Computed values

[DFT (r2SCAN)] orthorhombic SrRhIr (space group Imma): unscreened plasma energy of free electrons = 3.98 eV, least unscreened plasma energy over polarisations = 3.60 eV, lowest plasmon = 9.44 eV, plasmonic quality −ε1/ε2 at 633 nm = 0.64, sunlight absorbed by an opaque piece = 32 %, daylight through a 10 nm film = 21 %
[DFT (r2SCAN)] tetragonal Sr2CuAgN (space group P4/mmm): plasma frequency = 4.04 eV, rms Fermi velocity = 6.01 ×10⁵ m/s, resistivity times mean free path = 18.4 ×10⁻¹⁶ Ω m², lowest plasma frequency = 3.32 eV, highest plasma frequency = 5.19 eV, resistivity times mean free path along best axis = 11.2 ×10⁻¹⁶ Ω m²
[r2SCAN+rVV10] monoclinic Zn4(P2Se6)3 (space group C2/m): mean electron mass = 1.90 m_e
[DFT (r2SCAN)] monoclinic IrZnSn4 (space group C2/m): energy of formation = -0.02 eV/atom
[DFT (r2SCAN)] monoclinic Ti4NbN (space group C2/c): interband ε2 (3 eV) = 16, interband ε2 (5 eV) = 8.0
[r2SCAN+rVV10] triclinic Ag2AlTeSe4 (space group P1): bulk modulus = 23 GPa
[DFT (r2SCAN)] tetragonal Rh2TaGe (space group I4/mmm): mean Bader charge (Rh) = -0.63 e, mean Bader charge (Ta) = 1.45 e, mean Bader charge (Ge) = -0.19 e
[r2SCAN+rVV10] hexagonal BaAgAs (space group P6_3/mmc): hole mass (in the ab plane) = 0.14 m_e, hole mass (along c) = 0.83 m_e
[r2SCAN+rVV10] cubic Cs2PaBr6 (space group Fm-3m): mean electron mass = 7.60 m_e
[DFT (r2SCAN)] hexagonal BaNi3Cu2 (space group P6/mmm): states at the Fermi level = 0.74 per eV per atom
[hybrid DFT (HSE06)] aeschynite-type YCrWO6: sizes of the largest moments within atomic spheres (Cr) = 2.42 μB
[r2SCAN+rVV10 shifted to the HSE06 gap] rhombohedral CdInPSe (space group R3m): refractive index at long wavelengths = 2.78, electronic permittivity = 7.74, refractive index at 589 nm = 3.07, birefringence at long wavelengths = 0.012, birefringence at 589 nm = 0.011, onset of direct absorption at 1 per μm = 1.42 eV
[DFT (r2SCAN)] Ca2FeIr4Si3 (space group P-4m2): log moment slope with log volume = 0.69, hydrostatic bulk modulus = 164 GPa
[DFT (r2SCAN)] PuNi5 (space group P6/mmm): mean Bader basin volume (Pu) = 18.8 Å³, mean Bader basin volume (Ni) = 12.2 Å³
[DFT (r2SCAN)] tetragonal Sr2IrPt3Ga4 (space group P-4m2): reflectance (450 nm) = 55 %, reflectance (550 nm) = 62 %, reflectance (633 nm) = 61 %, reflectance (650 nm) = 61 %
[DFT (r2SCAN)] tetragonal Li4NpO5 (space group I4/m): sizes of spin moments (with spin-orbit coupling, Np) = 0.89 μB
[r2SCAN+rVV10] rhombohedral TlDyS2 (space group R-3m): electron mass (in the ab plane) = 1.2 m_e, electron mass (along c) = 0.73 m_e
[DFT (r2SCAN)] orthorhombic La2Rh5Ge4 (space group Fmmm): quadrupole coupling size (Ge) = 48.5 MHz, highest NQR line (Ge) = 7.76 MHz
[DFT (r2SCAN)] La3Si4 (space group Cmcm): electrons per atom (filled shells, La 5d) = 2.2, band centre from the Fermi level (filled shells, La 5d) = -2.13 eV, electrons per atom (filled shells, La 4f) = 0.2, band centre from the Fermi level (filled shells, La 4f) = -1.58 eV, electrons per atom (filled shells, Si 3p) = 2.8, band centre from the Fermi level (filled shells, Si 3p) = -2.50 eV
[r2SCAN+rVV10 shifted to the HSE06 gap] tetragonal K5CoO2Se (space group P4/mmm): refractive index at long wavelengths = 1.80, electronic permittivity = 3.24, refractive index at 589 nm = 1.94, birefringence at long wavelengths = 0.079, birefringence at 589 nm = 0.216, onset of direct absorption at 1 per μm = 2.31 eV
[r2SCAN+rVV10] YBiCl6 (space group C2): hole density of states mass = 6.3 m_e, effective density of valence states at 300 K = 4e+20 per cm³, distance to the next valence band = 0.43 eV
[r2SCAN+rVV10 shifted to the HSE06 gap] orthorhombic Pd(IO3)2 (space group Pbca): refractive index at 589 nm (along a) = 2.32, refractive index at 589 nm (along b) = 2.21, refractive index at 589 nm (along c) = 2.34
[r2SCAN+rVV10] cubic Cs2AgLuCl6 (space group Fm-3m): mean Bader charge (Cs) = 0.88 e, mean Bader charge (Ag) = 0.65 e, mean Bader charge (Lu) = 2.11 e, mean Bader charge (Cl) = -0.76 e
[DFT (r2SCAN)] tetragonal HfTi2Ru (space group P4/mmm): states at the Fermi level = 0.94 per eV per atom
[r2SCAN+rVV10] orthorhombic CsNa2AlSb2 (space group Ibam): nearest neighbours (Al–Sb) = 2.73 Å, nearest neighbours (Na–Sb) = 2.97 Å, nearest neighbours (Cs–Cs) = 3.69 Å
[DFT (r2SCAN)] rhombohedral YBiMg2O6 (space group R3): distance to the next valence band = 0.01 eV
[r2SCAN + SOC] orthorhombic GeO2 (space group Pbcn): valence spin splitting = 0.00 meV, valence spin splitting coefficient α = 0.00 eV Å, conduction spin splitting = 0.00 meV, conduction spin splitting coefficient α = 0.00 eV Å
[DFT (r2SCAN)] calcium ferrite-type SrIn2O4: electron mass (along b) = 0.25 m_e, electron mass (along a) = 0.28 m_e, electron mass (along c) = 0.30 m_e
[r2SCAN+rVV10 shifted to the HSE06 gap] triclinic C14H18BrNO3 (space group P-1): refractive index at 589 nm (at 39° from a) = 1.55, refractive index at 589 nm (at 49° from b) = 1.74, refractive index at 589 nm (at 25° from c) = 1.87
[DFT (r2SCAN)] LuV2Al20 (space group Fd-3m): nearest neighbours (V–Al) = 2.55 Å, nearest neighbours (Al–Al) = 2.67 Å, nearest neighbours (Lu–Al) = 3.11 Å
[DFT (r2SCAN)] tetragonal La4YAu5 (space group P4/mmm): states at the Fermi level per eV per atom of its element (La 5d) = 0.98, states at the Fermi level per eV per atom of its element (La 4f) = 0.13, states at the Fermi level per eV per atom of its element (Y 4d) = 0.70, states at the Fermi level per eV per atom of its element (Au 5d) = 0.087
[r2SCAN+rVV10 shifted to the HSE06 gap] orthorhombic SrY2Se4 (space group Pnma): calculated onset above band gap = 0.72 eV, onset of direct absorption at 10 per μm = 3.55 eV, direct absorption at 589 nm = 0.00 per μm, efficiency of an ideal solar cell 0.5 μm thick by direct absorption = 5.7 %